Simulation summary

[r2SCAN+rVV10] amorphous Si3N4 with 4.3 NH2 and 4.3 NH per nm², BCl3 adsorbed, 1.16 nm² cell (remark: includes a surface proton's move; one patch of a glass that a learned potential made; the slab has a lower form): d(B_ads–N_surf), shortest = 1.46 Å, d(Cl_ads–H_surf), shortest = 2.21 Å, maximum B-Cl bond elongation upon adsorption = 12 %, net QTAIM (Bader) charge of the adsorbed species = -0.08 e